Calculations on orthorhombic TiW2RuN2 (titanium tungsten ruthenium nitride) (space group Imm2) with HISS yield a density of states within about 0.2 eV of the Fermi level of 0.149 states/eV per atom.

With HISS, we obtain for monoclinic IrIn2 intermetallic (space group C2/m) (+4.5% biaxial strain in the (001) plane) a density of states within about 0.2 eV of the Fermi level of 0.345 states/eV per atom, an energy relative to the unstrained cell of 32.82 meV/atom and a mean in-plane stress, positive in tension of 5.021 GPa.

With HSE, we obtain for SnGe2Pb5 (space group R3m) a density of states within about 0.2 eV of the Fermi level of 0.167 states/eV per atom.

Calculations on CdO (space group Fm-3m) with WC yield a density of states within about 0.2 eV of the Fermi level of 0.238 states/eV per atom and a mean Fermi velocity of 2.339 10⁵ m/s.

With PBEsol+SOC, we obtain for cubic HfAuNiZn intermetallic (space group F-43m) a density of states within about 0.2 eV of the Fermi level of 0.613 states/eV per atom.

With AM05, we obtain for rhombohedral In4AlAs3Sb2 (space group R3m) a density of states within about 0.2 eV of the Fermi level of 0.039 states/eV per atom.

With optB86b-vdW, we obtain for tetragonal WRu2Zn intermetallic (space group P4/mmm) a density of states within about 0.2 eV of the Fermi level of 0.540 states/eV per atom and a mean Fermi velocity of 3.757 10⁵ m/s.

With BEEF-vdW, we obtain for PtNi2Si3 (space group P4/mmm) a density of states within about 0.2 eV of the Fermi level of 0.308 states/eV per atom.